DFT results

At the DFT (r2SCAN) level, an H atom (neighbours In at 1.82 Å (which has 5 O), In at 2.03 Å (5 O); nearest O at 2.73 and 2.78 Å) at interstitial H (charge -1; as H on metal; nearest metals In at 1.8 Å, In at 2.0 Å, In at 3.1 Å, In at 3.4 Å and In at 3.4 Å) in In₂O₃ (amorphous) (remark: such values missed their lab check, which had only other elements; a learned potential made the glass; usually not the lowest form at this charge; includes a lasting rearrangement of the glass) shows a quadrupole coupling C_Q of ²H of 0.067 MHz and a field-gradient asymmetry η of 0.06.
According to r²SCAN+rVV10, single-atom Ir on a free-standing graphene monolayer with a 4-atom vacancy (central C + 3 first neighbours) (where it lands) has a Bader charge of Ir of 0.55 e and a shortest Ir-C distance of 2.02 Å.
According to PBE0-D3(BJ)//ωB97X-D3(BJ), the gas-phase dissociative ionization e⁻ + InCl(NMe2)2 → In(NMe2)2 + Cl⁺ + 2 e⁻ (remark: not checked against measurements) has a thermochemical threshold energy at 0 K of 16.91 eV.
At the DFT-PBEsol level, a cluster of 3 Pt atoms on the bare TaC(100) surface (lowest form found, unreacted with the surface) (remark: the same calculation in r2SCAN+rVV10 missed its lab check; the program warned about an electronic state) shows a binding energy per atom against free atoms (positive if bound) of 5.90 eV.
At the r²SCAN+rVV10 level, a full inhibitor layer of pyridine (bound by pyridine → pyridine*) on a-HfO₂ with an OH site density of 6.7 sites/nm² (1.19 nm² cell, 1.7 molecules per nm²) (remark: one more molecule would fit; one patch of a glass that a learned potential made; this layer may not form) shows a mean length of the N-Hf bonds to the surface of 2.47 Å, a mean Bader charge of a molecule's largest adsorbed fragment of 0.04 e and a change in the cell's dipole moment from the uninhibited surface (positive if its positive end points outward) of 0.81 e Å.
At the LAK on r²SCAN geometries level, an H on metal at an O vacancy holding one H (charge +1) in gallium zinc oxide (amorphous, 1 Ga per 2 Zn) (remark: such values missed their lab check, which had only other elements; a learned potential made the glass; some sites include a lasting rearrangement of the glass) shows a size of the quadrupole coupling C_Q of ²H (mean over 5 sites) of 0.072 MHz, a size of the quadrupole coupling C_Q of ²H (lowest of 5 sites) of 0.058 MHz, a size of the quadrupole coupling C_Q of ²H (highest of 5 sites) of 0.087 MHz and a scatter (1σ) of the size of the quadrupole coupling C_Q of ²H (over 5 sites) of 0.013 MHz.
At the transition-state theory on optB88-vdW//r²SCAN+rVV10 level, GaCl3 adsorbed on a full inhibitor layer of aniline (bound by aniline → C6H6N* + ½ H2; 2.6 per nm²) on bare Mo(110) surface (1.54 nm² cell) (remark: not checked against measurements; with estimated vibrations) shows a Arrhenius activation energy of molecular desorption (250 °C) of 1.36 eV, a log10 of the rate constant of molecular desorption in s⁻¹ (150 °C) of 1.0, a log10 of the rate constant of molecular desorption in s⁻¹ (250 °C) of 4.1 and a log10 of the rate constant of molecular desorption in s⁻¹ (350 °C) of 6.2.
At the transition-state theory on rev-vdW-DF2//r²SCAN+rVV10 (no better than guessing on published processes) level, the initial uptake of HfCl4 with no inhibitor on adsorbate-free Cu(111) paired with beta-Si₃N₄(0001) having 6.0 OH and 6.0 NH per square nanometre (precursor at 10 Pa) (remark: this method missed its lab check on sticking probabilities; first steps on ideal surfaces, not a film's selectivity; the limits are for a further step that takes 1 s or no time; the slab has a lower form; this approach missed its lab check on selectivity; uptake on hydroxylated Si3N4 may be too low) shows a lower limit of log10 of the uptake rate on Cu(111) over that on hydroxylated Si3N4 (150 °C) of -8.8, a lower limit of log10 of the uptake rate on Cu(111) over that on hydroxylated Si3N4 (250 °C) of -1.8, a lower limit of log10 of the uptake rate on Cu(111) over that on hydroxylated Si3N4 (350 °C) of -3.3, a upper limit of log10 of the uptake rate on Cu(111) over that on hydroxylated Si3N4 (150 °C) of 9.2, a upper limit of log10 of the uptake rate on Cu(111) over that on hydroxylated Si3N4 (250 °C) of 8.4 and a upper limit of log10 of the uptake rate on Cu(111) over that on hydroxylated Si3N4 (350 °C) of 7.7.
According to rev-vdW-DF2//r²SCAN+rVV10, the etch step *RuF4 + *F → RuF5(g) (the Ru is an adatom, and takes F from the terrace) on Ru(0001) with 8.9 F/nm² on the terrace (1.01 nm² cell) (remark: not checked against measurements; the open-shell product is less sure) has a reaction energy (to the separated products) of 3.06 eV and a desorption energy of the gaseous product of 3.22 eV.
According to ωB97M-V//ωB97X-D3(BJ), gaseous NbF2Cl2⁺ (cation of: dichlorodifluoroniobium) has a ground-state spin multiplicity of 1.
At the RPBE level, CoSi₂ (fluorite, C1), Σ11 (113)[11̄0] symmetric tilt GB, Ni on Co site (one solute atom per 0.94 nm²) (remark: not checked against measurements) shows a segregation energy from a substitutional site in bulk CoSi2 (negative if bound) (most stable site) of 0.09 eV.
At the transition-state theory on r²SCAN+rVV10 level, the reaction Si-N + H2O → Si-OH + H-N of one molecule with one Si-N bond in amorphous SiBCN containing 8 atomic percent hydrogen (modeled as Si₂₈B₂₄N₅₄C₈H₁₀) (at one 1.84 Å bond picked for a low transition state, with the attacked Si bonded to 4 N, and the leaving N to 3 Si at angles of 108° and 129° to the bond) (remark: not checked against measurements; the glass is a bond-switching model; this glass's gap and easiest reactions may be those of defects; no tunnelling or back reaction) shows a log10 of the rate constant in s⁻¹ (once the molecule is beside the bond, 400 °C) of 7.9, a log10 of the rate per bond in s⁻¹ (in equilibrium with the gas at 1 bar, 400 °C) of 6.9, a log10 of the rate constant in s⁻¹ (once the molecule is beside the bond, 900 °C) of 9.6 and a log10 of the rate per bond in s⁻¹ (in equilibrium with the gas at 1 bar, 900 °C) of 6.2.
At the DFT (r2SCAN) level, the migration of a substitutional Si impurity atom into a neighboring V_Cu in Cu (Fm3̄m) (2.53 Å jump with fractional vector 0, 0.5, 0.5) (remark: not checked against measurements) shows an energy barrier of 0.74 eV.
According to ωB97X-D3(BJ), the gas-phase oxidative addition Ru(PhEt) + Si2H6 → Ru(PhEt)(SiH3)2 (PhEt: ethylbenzene) (remark: a species has a lower, rearranged form; the bond is only partly broken in the product; a species is a high-lying triplet, not what would really form) has a Si-Si distance (broken bond, in the product) of 2.80 Å, a Si-Si Mayer bond order (broken bond, in the product) of 0.32, a Ru-Si distance (shorter new bond in the product) of 2.37 Å, a Ru-Si Mayer bond order (shorter new bond in the product) of 0.84, a Ru-Si distance (longer new bond in the product) of 2.38 Å and a Ru-Si Mayer bond order (longer new bond in the product) of 0.82.
At the r²SCAN+rVV10 level, one Rh atom on free-standing pristine monolayer 1H-MoS2, at 2% biaxial tension (remark: not checked against measurements) shows a barrier to pass through the sheet from where it lands of 2.91 eV.
At the DFT (r2SCAN) level, one excess K atom in amorphous Si-rich silicon nitride (SiN) hydrogenated to 13 at.% H (charge +1, Fermi level at mid-gap, mean over cells' lowest sites) (remark: not checked against measurements; the glass is a bond-switching model) shows a solution energy (against bulk K) of -1.34 eV and a solution energy (against a free K atom) of -2.19 eV.
At the ωB97X-D3(BJ) level, the transition state of the gas-phase ligand exchange TiCl4 + SiH3N(CH3)2 → Ti(N(CH3)2)Cl3 + SiH3Cl (singlet path) shows a magnitude of the imaginary frequency of 134 cm-1 and a total Hirshfeld charge on the first reactant's atoms of -0.07 e.
According to transition-state theory on rev-vdW-DF2//r²SCAN+rVV10, the reaction RuCpEt(CO)2 → RuC9H10O2* (in which the surface's Si-N bond parts; RuCpEt(CO)2 = dicarbonyl(cyclopentadienyl)(ethyl)ruthenium) at a full inhibitor layer of acetic acid (bound by AcOH + NH2* → C2H3O2* + NH3; 4.3 per nm²) on a-Si₃N₄ slab terminated by NH₂ (4.3 nm⁻²) and NH (4.3 nm⁻²) (1.16 nm² cell, gas at 10 Pa) (remark: not checked against measurements; its edge-sharing tetrahedra may be unusually reactive; one patch of a glass that a learned potential made; the slab has a lower form; with estimated vibrations) has a Arrhenius activation energy of the reaction from the adsorbed state (250 °C) of 1.71 eV, a log10 of the rate constant of the reaction from the adsorbed state in s⁻¹ (250 °C) of -6.1, a log10 of the reverse rate constant in s⁻¹ (250 °C) of -0.2 and a log10 of the forward rate per site in s⁻¹, ignoring the reverse reaction (250 °C) of -14.0.
According to rev-vdW-DF2, BHN(CH₃)₂_ads on tungsten (110) has a shortest bond from adsorbate B to surface W of 2.16 Å, a shortest bond from adsorbate H to surface W of 1.94 Å, a shortest bond from adsorbate N to surface W of 2.36 Å, a B-H bond length within the adsorbate of 1.30 Å, a B-N bond length within the adsorbate of 1.48 Å and a N-C bond length within the adsorbate of 1.48 Å.
At the rev-vdW-DF2 level, 3R-stacked bilayer MoSe₂ (AbA BcB) (at -1% biaxial strain, sites lettered from the bottom, anions in capitals) (remark: not checked against measurements) shows an electrostatic potential step (vacuum above minus below) of -50.8 mV, an interlayer shear mode of rigid layers of 17.6 cm-1, an interlayer breathing mode of rigid layers of 29.4 cm-1, a splitting of the top two valence bands at K of 55 meV and a mean electrostatic potential at the upper layer's atoms minus the lower's of -47.9 mV.
According to HSE06 on r²SCAN+rVV10 geometries, Si-substituted wurtzite AlN (cation-site fraction 18.8%) with compensating cation vacancies (cation-site fraction 6.25%) (stress-free, one quasi-random Al36Si9N48 cell, lowest unconstrained path found for polarization reversal in 48 formula units) has a calculated band gap (at the transition state) of 4.4 eV.
According to hybrid DFT (HSE06), F on O's site next to a vacancy of N in Si2N2O (Cmc21) (charge +1, spin 1/2, about C1 symmetry, nucleus: Si with 1 O at 1.60 Å and 2 N at 1.70 to 1.73 Å, 3.2 Å from the atom with the most spin) (remark: this charge is never the stable one) has a net spin on the atom (in its Voronoi cell) of 0.238 electrons, a net s spin on the atom (in its PAW sphere) of 0.039 electrons, a net p spin on the atom (in its PAW sphere) of 0.080 electrons and a net d spin on the atom (in its PAW sphere) of 0.016 electrons.
At the RPBE on rescaled r²SCAN geometries level, a freestanding (111) thin film (t = 1.81 nm) of Ta (Im3̄m) (19 atomic layers, 300 K, current along [10-1]) (remark: not checked against measurements; functionals differ widely on its moments) shows a ballistic conductance per width of 16.9 G₀/nm, a ballistic conductance per cross-sectional area of 0.714 ×10¹⁵ S/m², a ratio to the bulk's ballistic conductance per area of 0.424 and a ratio to the bulk's conductivity (at the same constant relaxation time) of 0.179.
According to transition-state theory on HSE06-D3(BJ)//r²SCAN+rVV10, the reaction SiH3* + H* → SiH4(g) (recombinative desorption) at an adatom and the nearest rest atom (N-SiH3 and Ga-H) on otherwise H-capped (2×2) GaN(0001) bearing adatoms of nitrogen (1.05 nm² cell) (remark: r2SCAN+rVV10 missed its lab check on barriers; the products lie above the transition state) has a log10 of the rate constant of crossing the barrier in s⁻¹ (700 °C) of -3.2, a log10 of the rate constant of crossing the barrier in s⁻¹ (900 °C) of -0.4 and a log10 of the rate constant of crossing the barrier in s⁻¹ (1100 °C) of 1.5.